Computed values

At the PBEsol level, Y3Ga7 in Cmmm shows a density of states within about 0.2 eV of the Fermi level of 0.446 states/eV per atom.

At the r²SCAN+rVV10 level, MnFe2Si3 in Cmmm shows a density of states within about 0.2 eV of the Fermi level of 0.433 states/eV per atom, a spin polarisation near the Fermi level of -44.16 % and a largest spin moment on one atom of 2.013 μB.

At the r2SCAN level, BaNiBi2 in Cmcm shows a density of states within about 0.2 eV of the Fermi level of 0.367 states/eV per atom.

According to PBEsol, CrCo2Ge Heusler alloy (-4.5% (110) biaxial strain, out-of-plane dimension fixed) has a density of states within about 0.2 eV of the Fermi level of 0.583 states/eV per atom, a mean Fermi velocity of 1.916 10⁵ m/s, a spin polarisation near the Fermi level of 81.50 %, a largest spin moment on one atom of 2.025 μB, a magnetocrystalline anisotropy (positive for an easy axis) of 0.005 meV/atom and a magnetocrystalline anisotropy per volume (positive for an easy axis) of 0.077 MJ/m³.

At the r2SCAN level, HfZr2N in Cmc21 (-4.5% biaxial strain in the (010) plane, other dimensions held) shows a density of states within about 0.2 eV of the Fermi level of 0.608 states/eV per atom, an energy relative to the unstrained cell of 83.26 meV/atom and a mean in-plane stress, positive in tension of -17.99 GPa.

According to rSCAN, Ti in Fm-3m has a density of states within about 0.2 eV of the Fermi level of 1.579 states/eV per atom and a mean Fermi velocity of 3.487 10⁵ m/s.

According to r2SCAN, hexagonal MoP has a density of states within about 0.2 eV of the Fermi level of 0.376 states/eV per atom and a mean Fermi velocity of 6.352 10⁵ m/s.

At the r2SCAN level, Sr2TiBiSe6 in R-3 shows a density of states within about 0.2 eV of the Fermi level of 0.625 states/eV per atom.

At the PBEsol+SOC level, CaMg6La in P-6m2 shows a density of states within about 0.2 eV of the Fermi level of 0.875 states/eV per atom.

According to SCAN, La2Sb in I4/mmm (ε_biax = +2.4% in the (001) plane) has a density of states within about 0.2 eV of the Fermi level of 1.285 states/eV per atom.

According to HSE12, Ca2LaPt2PdGa3 in Amm2 (at p = 9 GPa) has a density of states within about 0.2 eV of the Fermi level of 0.387 states/eV per atom.

According to r2SCAN, UHg2 in P6/mmm (+2.4% biaxial strain in the (0001) plane) has a density of states within about 0.2 eV of the Fermi level of 0.640 states/eV per atom, a mean Fermi velocity of 3.591 10⁵ m/s, a spin polarisation near the Fermi level of 42.36 %, a largest spin moment on one atom of 3.142 μB, an energy relative to the unstrained cell of 12.58 meV/atom and a mean in-plane stress, positive in tension of 3.494 GPa.